Computed values

AM05 gives ordered Al0.5Ga0.5Te (space group P4/nmm) ((001) biaxial strain, ε_∥ = -1.5%, ε_⊥ = 0) (remark: doubtful: the k-mesh, or the interpolation on it, may be too coarse) a density of states within about 0.2 eV of the Fermi level of 0.423 states/eV per atom.
r²SCAN gives Ba2IrCuZn4 (space group Amm2) a density of states within about 0.2 eV of the Fermi level of 0.504 states/eV per atom.
mBEEF predicts that Hf4CdGaN2 (space group P-6m2) has a density of states within about 0.2 eV of the Fermi level of 0.317 states/eV per atom.
vdW-DF2 gives Nb4W5 (space group I4/mmm) (+2.4% uniaxial strain along [110]) a density of states within about 0.2 eV of the Fermi level of 0.577 states/eV per atom.